crystal; functional; remark; work of separation [J/m²]
Pm-3m NbIr3(100) on I-42m Cu2ZnGeSe4(001); r²SCAN+rVV10; this method failed a lab check: work of separation; 2.52